trigonal KLiMgTe2 in P3m1
functional: PBEsol
average electron effective mass: 0.20 m_e